DFT results

compound & space group & system & theory & adsorption energy of F by a learned potential, on a structure that it relaxed and DFT didn't [eV] \\
\hline
Co2Ge3(1 1 -1) surface & C2/c, No. 15 & slab: large & learned potential, on a structure that it relaxed and DFT didn't & -0.51 \\